First-principles data

With GGA-PBE, we obtain for Ge_Mg⁰ (site 1 of 2) in Mg2TiGeO6 (space group R3) (40-atom cell) an average outward displacement of the defect's nearest neighbors of 0.092 Å and a maximum host-atom displacement of 0.122 Å.